| Formula | Space group | Case | Method | Remark | Result |
|---|---|---|---|---|---|
| sinoite (Si₂N₂O) | - | N_{O}–N_{O} pair, charge +1, spin 1/2, about Cs symmetry, nucleus: N with 1 N at 1.37 Å and 2 Si at 1.84 Å, part of the defect, 1.37 Å from the atom with the most spin | HSE06 | - | principal ¹⁴N hyperfine value (smallest in size) -3.53 MHz; principal ¹⁴N hyperfine value (middle in size) -3.79 MHz; principal ¹⁴N hyperfine value (largest in size) 60.7 MHz; core-polarization part of the isotropic ¹⁴N hyperfine coupling -21.1 MHz |
| SiI3N(CH3)2 adsorbed on Si/Ti-terminated C54-TiSi2(131) (axes a < b < c) | - | - | rev-vdW-DF2 | this method missed its lab check on binding energies; an adsorbed state has a lower form, perhaps behind a barrier; some starts fell apart, so it may be short-lived | harmonic free energy of adsorption at 10 Pa (200 °C) -0.39 eV; harmonic free energy of adsorption at 10 Pa (300 °C) -0.11 eV; harmonic free energy of adsorption at 10 Pa (400 °C) 0.17 eV |
| GaN | - | Mn_{Ga}–V_{N} pair, in its lowest form at each charge | HSE06 | not checked against measurements | change in formation energy at a hydrostatic volume change of -1.5% (charge +1, Fermi level at the valence band top) -22 meV; change in formation energy at a hydrostatic volume change of +1.5% (charge +1, Fermi level at the valence band top) 7 meV; change in formation energy at -2% biaxial strain in the (001) plane (charge +1, Fermi level at the valence band top) 125 meV; change in formation energy at +2% biaxial strain in the (001) plane (charge +1, Fermi level at the valence band top) -96 meV; change in formation energy at -1% strain under uniaxial stress along [100] in the most favourable orientation (charge +1, Fermi level at the valence band top) 60 meV; change in formation energy at +1% strain under uniaxial stress along [100] in the most favourable orientation (charge +1, Fermi level at the valence band top) -7 meV |
| ZrSiO4 | I41/amd | Pd on Zr's site | HSE06 | - | emission width at 300 K (electron capture at charge -1) 0.81 eV |
| clean (111) surface of palladium | - | surface Pd atom (bonded to 9 Pd, and to 2 C of the adsorbate; 0.3 Å above the adsorbate-free surface's top heavy atom) beside intact adsorbed Ru(EtCp)2, coverage 0.95 per nm² | PBEsol ΔSCF on r²SCAN+rVV10 geometries | its lab check passed, but had no case like this; partly dissociated, with a bond stretched by over 18% | core-level Pd 3d5/2 binding energy (from the Fermi level, calibrated to one measured line) 335.55 eV; core-level Pd 3d5/2 binding-energy shift (relative to the substrate's own line) 0.46 eV |
| 3C-SiC | F-43m | Au on Si's site, 3C polytype, charge -2, spin 1/2, about Cs symmetry, nucleus: C with 3 Si at 1.80 to 1.83 Å and 1 Au at 2.14 Å, 3.47 Å from the atom with the most spin, mean of 2 alike | r²SCAN on HSE06 geometries | - | net spin on the atom (in its Voronoi cell) 0.090 electrons |
| the product complex of the gas-phase ligand exchange Ta(CH3)2Br3 + Al(CH3)3 → Ta(CH3)3Br2 + Al(CH3)2Br | - | singlet | ωB97X-D3(BJ) | - | entropy at 298 K and 1 bar relative to the separated reactants -190.0 J/(mol K); Br-Al distance (additional bond between the two reactants) 2.48 Å; Br-Al Mayer bond order (additional bond between the two reactants) 0.55; total Hirshfeld charge on the first reactant's atoms 0.11 e |
| reactant complex of the gas-phase ligand exchange Sn(N(CH3)2)4 + Al(CH3)3 → Sn(N(CH3)2)3(CH3) + Al(N(CH3)2)(CH3)2 | - | singlet | ωB97X-D3(BJ) | - | Al-N distance (bond that the reaction forms) 2.02 Å; Al-N Mayer bond order (bond that the reaction forms) 0.45 |
| Rh(EtCp) adsorbed on Rh(100) | - | - | optB88-vdW//rev-vdW-DF2 | the same calculation in rev-vdW-DF2 missed its lab check | formation energy (against Rh(s), CH4(g) and H2(g)) 5.24 eV |
| Bi solute at the Σ5(210)[001] STGB in bcc Mo | - | substituting for Mo 0.3 Å from the boundary plane, one solute atom per 0.89 nm² | r²SCAN | this method missed its lab check | segregation energy from a substitutional site in bulk Mo (negative if bound) -0.88 eV |
| a-HfO₂/ML-MoS₂ | - | Hf atom (bonded to 5 O at 2.00 to 2.29 Å and 1 Hf at 3.79 Å; 2.0 Å from the defect's centre; 5.5 Å into the amorphous HfO2 from the interface) at an O vacancy (charge 0; 4.2 Å into the amorphous HfO2 from the interface) in a stack | HSE06 on HSE06+D3(BJ) geometries | one small model of the interface | intrinsic-atomic-orbital (IAO) charge of Hf (ground state) 1.25 e |
| rutile SnO2 | P42/mnm | Sc on Sn's site, charge 0, spin 1/2, about Cs symmetry, nucleus: O with 2 Sn at 2.03 to 2.05 Å and 1 Sc at 2.09 Å, 2.95 Å from the atom with the most spin, mean of 2 alike | PBEsol on HSE06 geometries | - | isotropic ¹⁷O hyperfine coupling a -2.45 MHz; axial ¹⁷O hyperfine coupling b (A∥ = a + 2b) -6.80 MHz; quadrupole coupling eQVzz/h of ¹⁷O 4.36 MHz; net spin on the atom (in its Voronoi cell) 0.044 electrons |